Calculated properties

Within DFT-HSE06, P replacing Sn in SrGaSnH [P3m1, No. 156] (1 of 9 replaced) (remark: doubtful) is found to have a total spin magnetic moment of the cell of 1 μB.